Calculated properties

Within r²SCAN+rVV10, VTe<sub>2</sub> (vanadium ditelluride) (P6<sub>3</sub>mc) (external pressure of 2 GPa) (remark: doubtful) is found to have a maximum spin magnetic moment on a single atom of 1.550 μB. Within DFT-r2SCAN, Hf2ZrTiO8 (C2/m) (+1.5% biaxial strain in the (001) plane, other dimensions held) is found to have a computed direct gap E<sub>g</sub>,dir of 2.824 eV. SrCaCo<sub>4</sub>Al<sub>4</sub>N<sub>8</sub> (P1) was studied in DFT-PBEsol, where its V/N equals 10.8 Å³ per atom. MnNiSb<sub>2</sub> (P-3m1) was studied in DFT-PBEsol (remark: not the ground state), where its incompressibility equals 99 GPa.